Calculations on CrB-type ZrAl [Cmcm, No. 63] (r²SCAN geometry, a < c < b setting) with PBEsol + Boltzmann transport with a constant mean free path (remark: the same calculation in r2SCAN missed its lab check; so anisotropic that a polycrystal's value can lie far from the mean) yield an ordinary Hall coefficient R0 at 295 K in a weak field parallel to a (negative for electron-like carriers) of 12.1 ×10⁻¹⁰ m³/C, an ordinary Hall coefficient for B ∥ b and ωcτ ≪ 1 at 295 K (RH < 0 for electrons) of 1.38 ×10⁻¹⁰ m³/C, a RH (ordinary, B → 0, B ∥ c, T = 295 K, negative if electron-like) of 1.37 ×10⁻¹⁰ m³/C and a directionally averaged low-field Hall coefficient R0 at T = 295 K of 4.95 ×10⁻¹⁰ m³/C.
Calculations on gaseous IrCl (name: iridium monochloride) with CCSD(T)//ωB97X-D3(BJ) (remark: not checked against measurements; includes a large, rough spin-orbit shift) yield an EA (vertical) of 1.80 eV.
With r2SCAN+rVV10, we obtain for a 5-layer stack of WS2 in AbA BaB CbC BaB AbA stacking (sites labeled bottom to top, uppercase for anions and lowercase for cations) (remark: not checked against measurements) a site-averaged electrostatic potential difference φ_5 − φ_4 (layers indexed bottom to top) of -7.5 mV and a Δne transferred upwards from layer 4 to layer 5 of 0.05 ×10¹² cm⁻².
Calculations on the reaction O-H* + Hf(NMe2)4 → O-Hf(NMe2)3* + HNMe2 (Hf(NMe2)4 = tetrakis(dimethylamido)hafnium) at a full inhibitor layer of butylphosphonic acid (bound by BuPO3H2 + OH* → PC4H10O3* + H2O; 3.4 per nm²) on OH-terminated amorphous SiO₂ (4.1 OH nm⁻²) (1.45 nm² periodic slab, gas held at 10 Pa) with transition-state theory on optB88-vdW//r2SCAN+rVV10 (remark: not checked against measurements; from a constrained structure, not a true saddle; one patch of a glass that a learned potential made; the slab has a lower form; with estimated vibrations) yield a decadic logarithm of the rate coefficient in s⁻¹ for reaction out of the adsorbed state at 250 °C of -35.2.